First-principles data

α-cristobalite SiO2(101) with a single-silanol density of 4.9 nm⁻², reaction Mg-O-H* + InMe3 → Mg-O-InMe2* + CH4 (next cycle's ligand exchange; following O-H* + MgCp2 → O-Mg(C5H5)* + CpH and then O-Mg(C5H5)* + H2O → O-Mg(OH)* + CpH; the grafted Mg is bonded to two O and one OH of the surface), simulation cell of area 1.63 nm²; r²SCAN+rVV10 (remark: the reference surface relaxed to a lower form; the starting fragment isn't quite the equation's); ZPE correction to the activation energy relative to the adsorbed state -0.12 eV; zero-point energy of the transition state relative to that of the isolated reactants -0.06 eV; zero-point vibrational energy (ZPVE) correction to the adsorption energy prior to reaction 0.06 eV; zero-point vibrational energy (ZPVE) correction to the energy of reaction, from separated reactants to separated products 0.02 eV